When the antipolar Pbca phase of HfO2 with Cr substituted on 12.5% of the cation sites and 3.12% of the O sites vacant for charge compensation (zero pressure, one Hf28Cr4O62 SQS) is calculated with LDA (remark: not checked against measurements), the energy difference from the polar Pca2_1 phase, E − E(Pca2_1) is -12.1 meV per formula unit.